Computed values

At the LDA level, Ta substituting for Zr in ZrNbO4 (space group P-4m2) (1 in 4) (remark: doubtful: it includes the strain energy of another functional's geometry) shows an energy of substitution of 2.93 eV.

According to PBEsol, Al substituting for Sn in SnGe (space group F-43m) (1 in 16) has an energy of substitution of 0.09 eV.

According to PBEsol, the Si(N) defect in GaN (1 in 18) (remark: doubtful: it includes the strain energy of another functional's geometry) has an energy of substitution of 5.82 eV.

At the revPBE level, Zn substituting for Al (site 2 of 3) in Hf8Al3Ge (space group P422) (1 in 6) (remark: doubtful: it includes the strain energy of another functional's geometry) shows an energy of substitution of 0.80 eV.

According to PBE, the Br(O) defect (site 6 of 6) in ZnMgO2 (space group P3m1) (1 in 18) (remark: doubtful: it includes the strain energy of another functional's geometry) has an energy of substitution of 2.98 eV.

At the PBE level, the Nb(W) defect in WTa2ZrC4 (space group Cmmm) (1 in 4) shows an energy of substitution of -1.35 eV.

At the PBEsol level, the Zn(Al) defect (site 1 of 5) in Al5Ga2As5Sb2 (space group Cm) (1 in 15) (remark: doubtful) shows an energy of substitution of 0.46 eV.

At the revTPSS level, the Sb(Sn) defect (next to 4 S and 2 Te) in Sn2S3Te (space group Ima2) (1 in 8) (remark: doubtful: it includes the strain energy of another functional's geometry) shows an energy of substitution of 0.75 eV.

According to PBE, Ga substituting for Pb (next to 2 Se and 4 Te) in Pb2Sn4Se3Te3 (space group P2/m) (1 in 4) has an energy of substitution of 0.52 eV.

According to PBE, the Bi(Si) defect (next to 5 Si, 1 Ta and 4 W) in W3TaSi8 (space group Fmmm) (1 in 16) has an energy of substitution of 3.81 eV.

At the MACE-MPA-0 (machine-learned potential) level, the Ga(Ti) defect in MoTiS2Te2 (space group P3m1) (1 in 4) (remark: doubtful: it includes the strain energy of another functional's geometry) shows an energy of substitution of 1.91 eV.

At the PET-MAD-S 1.6 (machine-learned potential) level, the Ga(Bi) defect (site 2 of 2) in a sheet of Bi2ScSbTe6 (1 in 4) shows an energy of substitution of 0.23 eV.

According to PET-OMat-S (machine-learned potential), the Sb(Te) defect in TaTeF2 (space group P4/mmm) (1 in 8) has an energy of substitution of 0.88 eV.

At the PBE+D3(BJ) level, the Co(In) defect (next to 1 Ga and 3 Se) in Ga2In2SSe3 (space group P3m1) (1 in 8) (remark: doubtful) shows an energy of substitution of 1.68 eV.

According to PBE, the Sc(W) defect in MoWTe4 (space group P-6m2) (under -1.6% of biaxial strain in the (0001) plane, 1 in 4) (remark: doubtful: it includes the strain energy of another functional's geometry) has an energy of substitution of -1.27 eV.

At the PET-OMAD-S (machine-learned potential) level, Pb substituting for Nb in TaNbCN (space group Pmm2) (1 in 8) shows an energy of substitution of 5.64 eV.